Formula & Symmetry & Case & Method & Remark & Result \\
\hline
the reaction SiH2I2* → SiHI2* + H* on Si-terminated MnP-type RhSi(011) (axes b < a < c) precovered with 4.4 CH2CHCH2 per nm² & - & 1.58 nm² cell & r2SCAN+rVV10//rev-vdW-DF2 & the same calculation in rev-vdW-DF2 missed its lab check on clean surfaces' barriers; the barrier may be too low, as DFT didn't follow the whole path & activation barrier from the adsorbed reactant 1.21 eV; energy of the transition state relative to the gas-phase reactant 0.70 eV \\
α-cristobalite SiO$_2$(101) surface with 4.9 single silanol groups/nm² & - & reaction Si-O-H* + SiH(NMe2)3 → Si-O-SiH(NMe2)2* + HNMe2 (next cycle's ligand exchange; following O-H* + SiCl4 → O-SiCl3* + HCl and then O-SiCl3* + H2O → O-SiCl2(OH)* + HCl and then O-SiCl2(OH)* + H2O → O-SiCl(OH)2* + HCl and then O-SiCl(OH)2* + H2O → O-Si(OH)3* + HCl; the grafted Si is bonded to one O of the surface), lateral cell size 1.63 nm² & HSE06-D3(BJ)//r2SCAN+rVV10 with a ωB97M-V cluster correction & not checked against measurements & adsorption energy before reaction (negative if bound) -1.18 eV; reaction energy (from the separated reactants to the separated products) -1.02 eV; reaction energy (from the separated reactants to the adsorbed products, before desorption) -1.30 eV; desorption energy of the gaseous product 0.28 eV \\
monoclinic HfO2 & P21/c & Nb on Hf's site next to interstitial F, charge +1, spin 1/2, about C1 symmetry, nucleus: Nb with 7 O at 1.90 to 2.28 Å, part of the defect, 3.88 Å from the atom with the most spin & PBEsol on HSE06 geometries & transition-metal guests' couplings missed their lab check & isotropic ⁹³Nb hyperfine coupling a 0.92 MHz; axial ⁹³Nb hyperfine coupling b (A∥ = a + 2b) 0.31 MHz \\
amorphous Si3N4 with 4.3 NH2 and 4.3 NH per nm² & - & O atom (in a molecule with no bond to the surface; bonded to H and C; accepting an H bond from N, donating an H bond to N) of intact adsorbed EtOH, coverage 0.86 per nm² & HSE06 ΔSCF on r2SCAN+rVV10 geometries & its lab check passed, but had no case like this; one small patch, and a learned potential made the glass; the surface is metastable, as it has a lower form & core-level O 1s binding energy (from the vacuum level of the adsorbate-free surface, calibrated to one measured line) 536.38 eV \\